Computed values

r2SCAN on r2SCAN+rVV10 geometries predicts that the reaction Si-O + CH3OH → Si-OCH3 + H-O of one molecule with one Si-O bond in amorphous La2Si2O7 (at one 1.66 Å bond picked as typical, with the attacked Si bonded to 4 O, and the leaving O to 2 Si at an angle of 118° to the bond) (remark: barely checked against measurements; a learned potential made the glass; other bonds change too; probably about 0.2 eV too low, to judge by coupled cluster on molecules; the search is unsure in glasses with a metal; includes the molecule's move from another atom, where it may react more easily) has an energy barrier relative to the most stable pre-reaction complex at the bond of 1.24 eV.
r²SCAN predicts that the Fe$_{i}$ defect in B4 ZnO (+2 charge state with 4 unpaired e⁻) has a d$_{NN}$(Fe–Zn) of 2.44 Å, a Fe–Zn stretching force constant for the nearest Zn atom of 5.2 eV/Å², a 2nd to 3rd shortest Fe–Zn interatomic distance of 2.57 Å and a Fe–Zn stretching force constant for the 2nd to 3rd nearest Zn atoms of 4.1 eV/Å².
r2SCAN+rVV10 gives the reaction NH2(surface) + HF(g) → F(surface) + NH3(g) on β-Si$_{3}$N$_{4}$(10-10) terminated by 4.5 NH$_{2}$ and 4.5 NH per nm², after substitution of 4.5 NH$_{2}$ per nm² by F (in-plane supercell area: 1.32 nm2) (remark: not checked against measurements) an average ΔE of reaction over the coverage range from zero to the present coverage of -1.03 eV and an avg. reaction energy, initial coverage 3.0 nm⁻², final coverage as stated of -0.92 eV.
r2SCAN on HSE06 geometries gives Sb$_{Sn}$–In$_{Sn}$ in rutile SnO$_{2}$ [P4$_{2}$/mnm, No. 136] (charge +1, spin 1/2, about Cs symmetry, nucleus: Sn with 6 O at 2.04 to 2.12 Å, 4.88 Å from the atom with the most spin, mean of 2 alike) (remark: the isotropic part lacks core polarization) a Fermi contact term of the ¹¹⁹Sn hyperfine interaction of 23.8 MHz and an A$_{dip}$(¹¹⁹Sn) (A∥ = A$_{iso}$ + 2A_dip) of -0.36 MHz.
r2SCAN+rVV10 predicts that the reaction N-H* + TiCl4 → N-TiCl3* + HCl (first ligand exchange) on GaN(10-10), with one NH2 on each top Ga and one H on each top N (0.99 nm² cell) has a change in slab dipole per cell along the outward normal from before to after the step, once any volatile product has left of -0.83 e Å.
ωB97M-V/SMD//B3LYP-D4 with 12 explicit outer waters plus a DLPNO-CCSD(T) correction found without them predicts that the complexation reaction [WO$_{4}$]²⁻ + C$_{7}$H$_{6}$O$_{3}$ = [WO$_{2}$(C$_{7}$H$_{4}$O$_{3}$)(OH)$_{2}$]²⁻ in water (ligand, in any protonation state: salicylate) (remark: not checked against measurements, and ωB97M-V/SMD's mean absolute error on binding constants is 2.5 log units) has a logarithmic equilibrium constant log K at 25 °C of 5.8.
rev-vdW-DF2 gives a coherently strained Re film on bare cubic TaN(100) (remark: the same calculation in r2SCAN+rVV10 missed its lab check on wetting; includes a change of the substrate itself; a soft, vacancy-free slab, unlike the real crystal) a film growth energy per atom for monolayer 3, referenced to the relaxed bulk metal of 0.28 eV.
LAK ΔSCF on r2SCAN geometries gives an O atom (neighbours Ga at 1.85 Å (which has 4 O), Ga at 1.88 Å (5 O), In at 2.21 Å (5 O); 3.9 Å from the defect) at an O vacancy (charge +2; the missing O was bonded to 2 In and 1 Ga; nearest metals In at 2.1 Å, In at 2.7 Å, Ga at 3.0 Å, Ga at 3.0 Å and Ga at 3.2 Å) in amorphous In-Ga oxide (In:Ga = 1:1) (remark: not checked against measurements; a learned potential made the glass; includes a lasting rearrangement of the glass; without the cell's charged background, about 0.2 eV higher per unit of positive charge) an O 1s XPS binding energy shift vs. the mean over O atoms in the defect-free film of 0.01 eV.
r2SCAN-D4/SMD//B3LYP-D4 predicts that SiGe cluster model GeH$_{2}$(SiH$_{3}$)-H undergoing Ge-H oxidation by aqueous ClO⁻ (3 additional explicit water molecules, 1 M etchant, single-step oxidation) (remark: this method missed its lab check; the change with temperature is unreliable; B3LYP-D4 and ωB97M-V disagree, so the saddle may be misplaced; only the oxidant's O transfer was searched, and its Cl transfer may be much faster; ωB97M-V's barriers for Ge and SiGe are far above those from measured etch rates) has a log10 k (Eyring, per bond, k in s⁻¹, 80 °C, 1 M etchant) of 0.0.
binary-encounter-Bethe (BEB) theory on G0W0 levels//ωB97X-D3(BJ) predicts that gaseous GeH3(tBu) (name: (tert-butyl)germane) (remark: not checked against measurements) has a total electron ionization cross section at 10 eV of 0.000821 Å², a total electron ionization cross section at 12 eV of 0.336 Å², a total electron ionization cross section at 15 eV of 2.19 Å², a total electron ionization cross section at 20 eV of 6.20 Å², a total electron ionization cross section at 30 eV of 11.8 Å² and a total electron ionization cross section at 50 eV of 15.9 Å².
PBE0-D3(BJ)//ωB97X-D3(BJ) predicts that the product complex of the gas-phase silylation W((CH3)3CN)2(N(CH3)2)2 + SiH4 → W((CH3)3CN)2(N(CH3)2)(SiH3) + HN(CH3)2 (singlet spin state) (remark: not checked against measurements) has an enthalpy change from the free reactants at 298 K of -1.3 kJ mol⁻¹.
ωB97M-V//ωB97X-D3(BJ) predicts that the gas-phase dissociative ionization e⁻ + Zr(NCO)(NMe2)3 → Zr(NMe2)3⁺ + NCO + 2 e⁻ (remark: not checked against measurements) has a thermodynamic energy threshold E$_{thr}$ at 0 K of 10.63 eV.
PBEsol on rescaled r2SCAN geometries gives a free-standing 0.78 nm diameter [001] nanowire of TiSi2 [Cmcm] (12 atoms per repeat, as Ti4Si8, 300 K, current along the wire) (remark: not checked against measurements) a G$_{ball}$ (ΔE$_{F}$ = -0.2 eV) of 3.52 G₀, a G$_{ball}$ (ΔE$_{F}$ = -0.1 eV) of 3.53 G₀, a G$_{ball}$ (ΔE$_{F}$ = +0.1 eV) of 3.17 G₀ and a G$_{ball}$ (ΔE$_{F}$ = +0.2 eV) of 3.44 G₀.
r²SCAN predicts that N on P's site next to Si on Ga's site in zinc-blende GaP [F-43m] (charge -1, Cs symmetry, local vibrational mode: the 3rd highest of 8, in a phonon gap) (remark: its lab check passed, but had no case like this) has a ²⁸Si→³⁰Si isotope shift of the harmonic frequency for the defect's Si atom of -1.6 cm-1 and a harmonic wavenumber shift Δν for ¹⁵N-for-¹⁴N substitution at the defect's nitrogen atom of -0.6 cm-1.
rev-vdW-DF2 gives atomic N overlayer on the Al-Ru co-terminated (110) face of RuAl (periodic surface cell of 1.01 square nanometres) (remark: not checked against measurements; lies above a mixture of thinner and denser layers in rev-vdW-DF2) a ΔE$_{f}$ per adsorbate at 8.9 nm^-2 vs. N$_{2}$(g), mean of -0.32 eV and a ΔE$_{f}$ per adsorbate at 9.9 nm^-2 vs. N$_{2}$(g), mean of -0.14 eV.
r2SCAN on HSE06 geometries predicts that the P$_{Si}$ defect in zircon-type ZrSiO$_{4}$ (charge -2, spin 1/2, about C1 symmetry, nucleus: Zr with 8 O at 2.10 to 2.34 Å, 3.1 Å from the atom with the most spin) (remark: this charge is never the stable one; the isotropic part lacks core polarization; in a test radical the isotropic part was over 25% off the all-electron value) has a Zr-91 spin-dipolar hyperfine constant A$_{dip}$ (A∥ = A$_{iso}$ + 2A_dip) of -1.40 MHz.
PBE0-D3(BJ)//ωB97X-D3(BJ) gives the gas-phase dissociation Cu(MeCp)2 → Cu(MeCp) + MeCp (remark: not checked against measurements) a ΔE$_{diss}$(0 K) of 2.21 eV.
r2SCAN+rVV10 gives HfO$_{2}$ in the tetragonal P42/nmc phase with 3.12% magnesium and 6.25% tantalum substitution on the cation sublattice (zero external stress, random alloy modelled by one Hf$_{29}$Ta$_{2}$MgO$_{64}$ SQS) a mean Ta charge state from Bader partitioning, positive for electron loss of 3.02 e, a mean Hf charge state from Bader partitioning, positive for electron loss of 2.74 e, a mean Mg charge state from Bader partitioning, positive for electron loss of 1.77 e and a mean O charge state from Bader partitioning, positive for electron loss of -1.36 e.
PBEsol on r2SCAN+rVV10 geometries predicts that a shorted capacitor of polar (Pca21) ZrO2 (001) between Mo(110) electrodes (8 cation planes thick, bcc Mo strained to fit the film, abrupt single-domain model, polarization counted from cubic fluorite, with 1/2 O removed and 1/2 F added for each outermost cation at its top interface, polarized away from the top interface) (remark: not checked against measurements) has an out-of-plane electric field E$_{z}$ inside the film (negative if antiparallel to P) of 0.2 MV/cm.
LDA gives perovskite CaTiO3 with 2 N for O and 1 O vacancy in 8 formula units (lowest arrangement found, stress-free, space group P1, pseudocubic axes a ≤ b ≤ c) (remark: the same calculation in r2SCAN+rVV10 missed its lab check; the cell is polar, so this may be a frozen ferroelectric's response) a soft-mode fraction of the ionic dielectric constant along b of 0.17.
PBEsol on HSE06 geometries gives Sn$_{Si}$–Pt$_{Si}$ in diamond cubic Si (charge +1, spin 1/2, about Cs symmetry, nucleus: Si with 3 Si at 2.33 to 2.36 Å and 1 Sn at 2.55 Å, 6.22 Å from the atom with the most spin) (remark: the isotropic part lacks core polarization) an isotropic ²⁹Si hyperfine parameter A$_{iso}$ of -8.41 MHz and a ²⁹Si anisotropic HFCC A$_{aniso}$ (A∥ = A$_{iso}$ + 2A_aniso) of -4.47 MHz.
transition-state theory on rev-vdW-DF2//r2SCAN+rVV10 predicts that the reaction O-H* + O-Si(OH)3* → (O)2Si(OH)2* + H2O (condensation; following O-H* + SiCl4 → O-SiCl3* + HCl and then O-SiCl3* + H2O → O-SiCl2(OH)* + HCl and then O-SiCl2(OH)* + H2O → O-SiCl(OH)2* + HCl and then O-SiCl(OH)2* + H2O → O-Si(OH)3* + HCl; the grafted Si is bonded to one O of the surface) on hydroxylated α-Al$_{2}$O$_{3}$(0001), with 15.3 bridging OH per nm² (computational cell spanning 1.37 nm^2) (remark: not checked against measurements) has a log₁₀(k/s⁻¹) for barrier crossing at 100 °C of -2.1, a log₁₀(k/s⁻¹) for barrier crossing at 200 °C of 1.1, a log₁₀(k/s⁻¹) for barrier crossing at 300 °C of 3.2 and a log₁₀(k/s⁻¹) for barrier crossing at 400 °C of 4.6.
r2SCAN + one-dimensional multiphonon theory with HSE06 coupling gives V$_{O}$–Y$_{Hf}$ in m-HfO$_{2}$ (on O bonded to 3 Hf at 2.08 Å on average, magnetization 0 μB per cell at charge +1 and 1 μB per cell at charge 0, not the lowest-energy form at charge 0) (remark: the host also self-traps holes; other routes probably dominate; such values missed their lab check badly, and real capture can be far faster) a direct multiphonon hole capture cross-section at 300 K, charge state 0 of 1.9e-23 cm².
RPBE ΔSCF on r2SCAN+rVV10 geometries gives an O atom (bonded to 2 H, and to Cu of the surface) of intact adsorbed H2O on bare Cu(100) (coverage 0.99 per nm²) an O 1s core-level binding energy (CLBE, Fermi-level reference, aligned to one measured peak) of 533.28 eV.